According to harmonic transition-state theory on optB88-vdW//rev-vdW-DF2, the reaction IrCl(CO)3* → Ir(CO)3* + Cl* on Ir(111) precovered with 6.8 Cl per nm² (1.03 nm² cell) (remark: the same calculation in rev-vdW-DF2 missed its lab check on clean surfaces' barriers; the barrier may be too high, as the path starts above the reactants' lowest state; the saddle has no imaginary mode on a rigid slab; may be too fast, as any rise to the separated fragments isn't counted) has a decadic logarithm of the forward rate coefficient in s⁻¹ at 200 °C of 6.1, a decadic logarithm of the forward rate coefficient in s⁻¹ at 300 °C of 7.3, a decadic logarithm of the forward rate coefficient in s⁻¹ at 400 °C of 8.1 and a common logarithm of the reaction probability per surface collision from the gas phase at 300 °C, layer blocking not included of 0.0.

According to harmonic transition-state theory on optB88-vdW//rev-vdW-DF2, the reaction Mo(PhEt)* + O* → Mo* + cyclo[C(CH2CH3)(O)CHCHCHCHCH]* on Mo(110) (PhEt: ethylbenzene) (remark: the same calculation in rev-vdW-DF2 missed its lab check on barriers; an adsorbate's ring lies on the surface, and has nearly left its metal; the saddle is only one stage's, and another may be higher; the barrier may be far too high, as the path may not begin at the reactant's lowest pose; DFT didn't follow the whole path) has a log10 of the forward rate constant in site⁻¹ s⁻¹ at 200 °C and unit coverages of -18.2, a log10 of the forward rate constant in site⁻¹ s⁻¹ at 300 °C and unit coverages of -12.9 and a log10 of the forward rate constant in site⁻¹ s⁻¹ at 400 °C and unit coverages of -9.1.

According to harmonic transition-state theory on optB88-vdW//rev-vdW-DF2, the reaction Rh(Cp)* → Rh* + (Cp)* on Rh(100) (remark: the same calculation in rev-vdW-DF2 missed its lab check on barriers) has a decadic logarithm of the forward rate coefficient in s⁻¹ at 200 °C of 5.3, a decadic logarithm of the forward rate coefficient in s⁻¹ at 300 °C of 6.4, a decadic logarithm of the forward rate coefficient in s⁻¹ at 400 °C of 7.2 and a lg(k_rev/s⁻¹) at 300 °C, site-normalised, unit coverages of 3.1.

At the harmonic transition-state theory on RPBE//rev-vdW-DF2 level, the reaction Ru(C6H6)(tmm)* → Ru(C6H6)* + tmm* on Ru(0001) precovered with 10.1 H per nm² (1.59 nm² cell, tmm: trimethylenemethane) (remark: the barrier may be too high, as the path starts above the reactants' lowest state; the search may have missed a lower arrangement of the layer; the path may rise further; only an estimate, as no saddle converged; may be too fast, as any rise to the separated fragments isn't counted; the reactant is unbound in this method, so this means little) shows a decadic logarithm of the forward rate coefficient in s⁻¹ at 200 °C of 8.7, a decadic logarithm of the forward rate coefficient in s⁻¹ at 300 °C of 9.4 and a decadic logarithm of the forward rate coefficient in s⁻¹ at 400 °C of 9.9.

According to harmonic transition-state theory on r²SCAN+rVV10//rev-vdW-DF2, the reaction AlH3(N(CH3)3)* → AlH3* + N(CH3)3* on Al-terminated RuAl(100) precovered with 22.3 Ru per nm² (1.07 nm² cell) (remark: the same calculation in rev-vdW-DF2 missed its lab check on clean surfaces' barriers; a bond is so stretched that an adsorbate may be little more than its pieces; the program warned about an electronic state; a pose with a barely broken bond is lower; an adsorbed state may be short-lived; it may split as it lands; the layer has a lower arrangement that the search missed; the layer is metastable; may be too fast, as any rise to the separated fragments isn't counted) has a decadic logarithm of the forward rate coefficient in s⁻¹ at 200 °C of -4.9, a decadic logarithm of the forward rate coefficient in s⁻¹ at 300 °C of -1.8 and a decadic logarithm of the forward rate coefficient in s⁻¹ at 400 °C of 0.4.

At the harmonic transition-state theory on rev-vdW-DF2 level, the reaction CH3NH* → CH2NH* + H* on Al-terminated D023-ZrAl3(110) (remark: this method missed its lab check on barriers) shows a decadic logarithm of the forward rate coefficient in s⁻¹ at 200 °C of -7.2, a decadic logarithm of the forward rate coefficient in s⁻¹ at 300 °C of -3.7, a decadic logarithm of the forward rate coefficient in s⁻¹ at 400 °C of -1.3 and a lg(k_rev/s⁻¹) at 300 °C, site-normalised, unit coverages of 3.6.

At the harmonic transition-state theory on optB88-vdW//rev-vdW-DF2 level, the reaction HfH(cyclo[CCHCHCHCH])(NH)Cl* → HfH(NH)Cl* + cyclo[CCHCHCHCH]* on Hf/N-terminated HfN(100) (remark: the same calculation in rev-vdW-DF2 missed its lab check on barriers; the saddle has no imaginary mode on a rigid slab; an earlier saddle may be higher) shows a decadic logarithm of the forward rate coefficient in s⁻¹ at 200 °C of 1.5, a decadic logarithm of the forward rate coefficient in s⁻¹ at 300 °C of 3.5, a decadic logarithm of the forward rate coefficient in s⁻¹ at 400 °C of 4.9 and a lg(k_rev/s⁻¹) at 300 °C, site-normalised, unit coverages of 12.0.

According to harmonic transition-state theory on optB88-vdW//rev-vdW-DF2, the reaction CH2CNCH2* → CH2NCCH* + H* on Al/Cu-terminated η2-CuAl(001) (axes b < c < a) (remark: the same calculation in rev-vdW-DF2 missed its lab check on barriers) has a decadic logarithm of the forward rate coefficient in s⁻¹ at 200 °C of -2.5, a decadic logarithm of the forward rate coefficient in s⁻¹ at 300 °C of 0.4, a decadic logarithm of the forward rate coefficient in s⁻¹ at 400 °C of 2.5 and a lg(k_rev/s⁻¹) at 300 °C, site-normalised, unit coverages of 1.1.

According to harmonic transition-state theory on optB88-vdW//rev-vdW-DF2, the reaction Co(Me-amd)* + H* → Co* + HMe-amd* on Co/Si-terminated CoSi2(110) (HMe-amd: N,N'-dimethylacetamidine, Me-amd: N,N'-dimethylacetamidinate) (remark: the same calculation in rev-vdW-DF2 missed its lab check on barriers) has a log10 of the forward rate constant in site⁻¹ s⁻¹ at 200 °C and unit coverages of 1.6, a log10 of the forward rate constant in site⁻¹ s⁻¹ at 300 °C and unit coverages of 3.6, a log10 of the forward rate constant in site⁻¹ s⁻¹ at 400 °C and unit coverages of 5.0 and a lg(k_rev/s⁻¹) at 300 °C, site-normalised, unit coverages of 2.6.

According to harmonic transition-state theory on rev-vdW-DF2, the surface reaction CH3CNCH(CH2)CH2_ads → CH2CH(CH2)N_ads + CH3C_ads on NiAl(100), Al termination (remark: this method missed its lab check on barriers) has a decadic logarithm of the forward rate coefficient in s⁻¹ at 200 °C of 6.8, a decadic logarithm of the forward rate coefficient in s⁻¹ at 300 °C of 7.8, a decadic logarithm of the forward rate coefficient in s⁻¹ at 400 °C of 8.5 and a lg(k_rev/s⁻¹) at 300 °C, site-normalised, unit coverages of 0.7.

According to harmonic transition-state theory on r²SCAN+rVV10//rev-vdW-DF2, the SiCl4* → SiCl3* + Cl* step on Co/Si-terminated CoSi(100) carrying 3.2 preadsorbed N,N'-dimethylacetamidinate (Me-amd) ligands per nm² (1.56 nm² cell, Me-amd: N,N'-dimethylacetamidinate) (remark: the same calculation in rev-vdW-DF2 missed its lab check on clean surfaces' barriers; the layer has a lower arrangement that the search missed; the barrier may be too low, as DFT didn't follow the whole path; a lower path may have been missed; the slab's lower magnetic state isn't used; may be too fast, as any rise to the separated fragments isn't counted) has a decadic logarithm of the forward rate coefficient in s⁻¹ at 200 °C of 7.2, a decadic logarithm of the forward rate coefficient in s⁻¹ at 300 °C of 8.2 and a decadic logarithm of the forward rate coefficient in s⁻¹ at 400 °C of 8.9.

According to harmonic transition-state theory on r²SCAN+rVV10//rev-vdW-DF2, the step cyclo[CH(SiCl3)CHCHCHCH]* → cyclo[CH(SiCl2)CHCHCHCH]* + Cl* on silicon-terminated HfSi(210) (axes b < c < a) (remark: the same calculation in rev-vdW-DF2 missed its lab check on barriers) has a decadic logarithm of the forward rate coefficient in s⁻¹ at 200 °C of 7.3, a decadic logarithm of the forward rate coefficient in s⁻¹ at 300 °C of 8.0, a decadic logarithm of the forward rate coefficient in s⁻¹ at 400 °C of 8.6, a lg(k_rev/s⁻¹) at 300 °C, site-normalised, unit coverages of -9.6 and a log10 of the fraction of gas-phase collisions with the surface that lead to reaction at 300 °C of -0.1.